Crystal; Space group; System; Functional; Remark; Result
CaSnTeO6; P312; (11-20) surface, 5.3 Å film; HISS; -; theoretical bandgap energy 4.2 eV
Ga2 Mn1 S3 Te1; P1; neutral gallium on the tellurium site (Ga_{Te}), 35-atom simulation cell; PBEsol+DMFT; -; "maximum dynamically screened moment of a d shell in the paramagnetic state 4.778 μ_B; maximum instantaneous local moment of a d shell 4.802 μ_B"
Nb11W; Immm; neutral Nb vacancy (site 4 of 5), 36-atom cell, Nb-rich; HSE06; doubtful: it includes the strain energy of another functional's geometry; formation enthalpy 3.0 eV
Nb1 S2 Te2 W1; -; 2D slab; HSE06; -; density of states within about 0.4 eV of the Fermi energy 0.407 states/eV per atom